Crystal  Case  Method  Remark  Longitudinal sound speed along c at open circuit [km/s]
wurtzite Al0.67Sc0.33N with Mg on 6.25% of the cation sites and compensating vacancies on 2.08% of the N sites  stress-free, one quasi-random Al29Sc16Mg3N47 cell  r2SCAN+rVV10  -  8.53
wurtzite GaN  (0001) film at -1% biaxial strain  r²SCAN  not checked against measurements  8.27
wurtzite-type GaN doped with beryllium on 2.08% of the cation sites and oxygen on 2.08% of the anion sites  stress-free, one quasi-random Ga47BeN47O cell  HSE06  not checked against measurements  8.18
wurtzite-type Al₀.₇₅Sc₀.₂₅N substituted with beryllium on 6.25% of the cation sites and compensating nitrogen vacancies on 2.08% of the nitrogen sites  stress-free, one quasi-random Al33Sc12Be3N47 cell  HSE06  -  9.32
wurtzite Ga0.75Sc0.25N with In on 12.5% of the cation sites  stress-free, one quasi-random Ga30Sc12In6N48 cell  r2SCAN+rVV10  not checked against measurements  7.02
Gd-doped wurtzite Al₀.₆₇Sc₀.₃₃N with Gd on 12.5% of cation sites  stress-free, one quasi-random Al26Sc16Gd6N48 cell  PBEsol  -  7.29
wurtzite Al0.75Sc0.25N with Zn on 4.17% of the cation sites and Hf on 4.17% of the cation sites  stress-free, one quasi-random Al32Sc12Hf2Zn2N48 cell  r2SCAN+rVV10  -  8.51
wz-GaN:Ca,Si with 4.17% Ca and 4.17% Si as percentages of all cation sites  stress-free, one quasi-random Ga44Ca2Si2N48 cell  PBEsol  not checked against measurements  7.87